Calculated properties

At the r²SCAN level, Inᵢ migration in alpha-Al₂O₃ (path: the lowest for long-range travel along one line, charge +1) (remark: a rival form or path lies close; not checked against measurements) shows a migration volume (positive if pressure raises the barrier) of 2.6 Å³, a slope of the migration barrier with tensile biaxial strain in the (001) plane of -308 meV/%, a slope of the migration barrier with tensile strain under uniaxial stress along [100] (minimum over orientations) of -162 meV/% and a slope of the migration barrier with tensile strain under uniaxial stress along [100] (maximum over orientations) of -12 meV/%.
At the r²SCAN level, an In atom (bonded to 5 O; to 4 O without the defect; 2.67 Å from the defect) at interstitial H (charge +1; as a hydroxyl; nearest metals Zn at 2.5 Å, Zn at 2.5 Å, In at 2.7 Å, Zn at 2.7 Å and In at 3.0 Å) in amorphous multicomponent oxide with In, Ga and Zn cations in a mole ratio of 2:1:3 (remark: such values missed their lab check, which had only other elements; a learned potential made the glass) shows a quadrupole coupling C_Q of ¹¹⁵In of -241 MHz and a field-gradient asymmetry η of 0.88.
At the CCSD(T)//ωB97X-D3(BJ) level, the loss of CO from Pd(CO)₂ to give Pd(CO) in the gas phase (remark: not checked against measurements) shows a bond dissociation energy at 0 K of 1.42 eV.
At the harmonic transition-state theory on rev-vdW-DF2 level, the reaction Ir(C2H4)* → Ir* + C2H4* on Ir(111) precovered with 3.9 CO per nm² (1.03 nm² cell) (remark: this method missed its lab check on clean surfaces' barriers; DFT didn't follow the whole path) shows a log10 of the forward rate constant in s⁻¹ (200 °C) of -2.3, a log10 of the forward rate constant in s⁻¹ (300 °C) of 0.2, a log10 of the forward rate constant in s⁻¹ (400 °C) of 2.0 and a log10 of the backward rate constant in s⁻¹ (300 °C, per site at unit coverages) of 10.4.